| Formula | Case | Theory | Remark | Result |
|---|---|---|---|---|
| flat-constrained layered hexagonal ZnO with 2.08% Se substitution on the anion sublattice | stress-free, Zn48O47Se cell | GGA-PBEsol | not checked against measurements | lattice constant a 3.422 Å; lattice constant c 4.536 Å |
| grain-boundary diffusion of O in the bcc W Σ13 (431)[-111] symmetric tilt boundary | - | GGA-PBEsol | the same calculation in r2SCAN missed its lab check | migration barrier of the interstitial O (along [-111]) 0.83 eV; migration barrier of the interstitial O (along [2-57]) 1.74 eV |